Simulation summary

[mBEEF] Bi1 Hf1 Zn1 [No. 139], cell parameters taken from TiZnBi: DOS near EF (about ±0.2 eV) = 0.408 states/eV per atom
[DFT (r2SCAN)] Al1 B4 Mo1 [No. 191]: DOS near EF (about ±0.2 eV) = 0.372 states/eV per atom, polycrystalline shear modulus in the Voigt-Reuss-Hill approximation = 147.9 GPa, E_Hill = 369.3 GPa, elastic stiffness constant C11 = 603.5 GPa, elastic stiffness constant C12 = 161.1 GPa, elastic stiffness constant C13 = 64.30 GPa
[MVS] C1 Hf2 [No. 136]: DOS near EF (about ±0.2 eV) = 0.444 states/eV per atom
[PBEsol+D3(BJ)] As1 Mg1 Na1 [No. 187]: DOS near EF (about ±0.2 eV) = 0.061 states/eV per atom
[vdW-DF2] Ca1 La1 Mg4 [No. 71]: DOS near EF (about ±0.2 eV) = 1.027 states/eV per atom
[hybrid DFT (HSE06)] In2 Pd1 [No. 225]: DOS near EF (about ±0.2 eV) = 0.328 states/eV per atom, avg. Fermi velocity vF = 13.57 10⁵ m/s, polycrystalline shear modulus in the Voigt-Reuss-Hill approximation = 26.75 GPa, E_Hill = 72.68 GPa, elastic stiffness constant C11 = 119.8 GPa, elastic stiffness constant C12 = 68.59 GPa
[SG4] As1 C2 Sn1 Zr4 [No. 187] (remark: doubtful: the average over energy may be far from the value at the Fermi level itself, and can even change the other way): DOS near EF (about ±0.2 eV) = 0.290 states/eV per atom
[DFT (LDA)] Bi1 Ca1 Pd1 [No. 216]: DOS near EF (about ±0.2 eV) = 0.698 states/eV per atom, avg. Fermi velocity vF = 4.775 10⁵ m/s, polycrystalline shear modulus in the Voigt-Reuss-Hill approximation = 28.24 GPa, E_Hill = 74.98 GPa, elastic stiffness constant C11 = 122.1 GPa, elastic stiffness constant C12 = 47.67 GPa
[hybrid DFT (HSE06)] Ti1 W3 [No. 225]: DOS near EF (about ±0.2 eV) = 0.641 states/eV per atom, avg. Fermi velocity vF = 7.182 10⁵ m/s
[DFT (PBEsol)] Cu2 Ga2 Y1 Zr1 [No. 187]: DOS near EF (about ±0.2 eV) = 0.761 states/eV per atom, polycrystalline shear modulus in the Voigt-Reuss-Hill approximation = 59.47 GPa, E_Hill = 150.2 GPa, elastic stiffness constant C11 = 213.2 GPa, elastic stiffness constant C12 = 64.28 GPa, elastic stiffness constant C13 = 73.13 GPa
[DFT (PBEsol)] hexagonal InFeO3 [P63/mmc] (remark: not the ground state): DOS near EF (about ±0.2 eV) = 0.698 states/eV per atom, spin polarisation near the Fermi level = -79.56 %, highest spin moment of any atom = 2.291 μB
[LDA (VWN)] N3 Sn2 Y1 [No. 139]: DOS near EF (about ±0.2 eV) = 0.300 states/eV per atom
[hybrid DFT (HSE06)] Nb1 Ni2 Zr2 [No. 71]: DOS near EF (about ±0.2 eV) = 0.856 states/eV per atom
[MS2] Ca2 Cu3 Sn1 [No. 166], cell parameters taken from Ca2Pt3Sn: DOS near EF (about ±0.2 eV) = 0.422 states/eV per atom
[HLE17] F2 Mg2 Te1 [No. 139]: DOS near EF (about ±0.2 eV) = 0.112 states/eV per atom
[r2SCAN+rVV10] Te6 Ti2 Zr1 [No. 162]: DOS near EF (about ±0.2 eV) = 0.396 states/eV per atom